Computed values

GGA-PBEsol gives the iron thallium telluride Fe2TlTe3 [Cmcm] (up-up-down-down spin configuration) an average nearest-neighbor distance of 2.628 Å.
GGA-PBEsol predicts that D03 trimanganese silicide (+1% biaxial strain parallel to (001), zero out-of-plane strain) (remark: doubtful) has an average nearest-neighbor distance of 2.426 Å, a shortest Si–neighbor distance in the first coordination shell of 2.426 Å and a maximum distance from Si to its first-shell neighbors of 2.426 Å.
r²SCAN gives intermetallic ScAl2Ga6 [P6/mmm] (remark: doubtful: two programs disagree under PBEsol) an average nearest-neighbor distance of 2.662 Å, an a-axis lattice constant of 7.703 Å and an average of the 3 shortest interatomic distances from the Ga site of 2.568 Å.
GGA-PBEsol gives the iron boride Fe4B3 [C2/c] (sheared by +3% between the [001] and [010] axes) an average nearest-neighbor distance of 1.948 Å, a shortest B–neighbor distance in the first coordination shell of 1.802 Å and a maximum distance from B to its first-shell neighbors of 2.365 Å.
GGA-PBEsol gives Fe4CoIn2 [R-3m] (+1.5% uniaxial strain along [0001], other dimensions held) an average nearest-neighbor distance of 2.463 Å, a shortest Co–neighbor distance in the first coordination shell of 2.535 Å and a maximum distance from Co to its first-shell neighbors of 2.620 Å.
GGA-PBEsol gives intermetallic MnFe2 [Fmmm] (+1.6% biaxial strain parallel to (001), zero out-of-plane strain) an average nearest-neighbor distance of 2.423 Å, a shortest Mn–neighbor distance in the first coordination shell of 2.423 Å and a maximum distance from Mn to its first-shell neighbors of 2.433 Å.
GGA-PBEsol predicts that the chromium titanium molybdenum nitride CrTi2MoN4 [R3m] (in the CrTi2ZrN4 lattice) has an average nearest-neighbor distance of 2.101 Å and an average of the 6 shortest interatomic distances from the Mo site of 2.176 Å.
GGA-PBEsol predicts that intermetallic Mn2Ni2Au [P4/mbm] (in the Ti2Ni2Au lattice) has an average nearest-neighbor distance of 2.507 Å and an average of the 6 shortest interatomic distances from the Mn site of 2.492 Å.
r²SCAN predicts that intermetallic MnFeCo3Ni3 [Cccm] (+2% biaxial strain parallel to (001), zero out-of-plane strain) has an average nearest-neighbor distance of 2.510 Å, a shortest Fe–neighbor distance in the first coordination shell of 2.507 Å and a maximum distance from Fe to its first-shell neighbors of 2.546 Å.
HSE06+D3 predicts that Se2S [P21] (-3.6% biaxial strain in the (001) plane, other dimensions held) has an average nearest-neighbor distance of 2.201 Å, a shortest Se–neighbor distance in the first coordination shell of 2.199 Å and a maximum distance from Se to its first-shell neighbors of 2.351 Å.
GGA-PBEsol predicts that CsErSe2 [R-3m] (on the lattice of CsErS2) has an average nearest-neighbor distance of 2.923 Å and an average of the 3 shortest interatomic distances from the Se site of 2.776 Å.
GGA-PBEsol predicts that the strontium cadmium phosphide SrCd2P2 [P-3m1] (in the CaCd2P2 lattice) has an average nearest-neighbor distance of 2.666 Å and an average of the 6 shortest interatomic distances from the Sr site of 2.997 Å.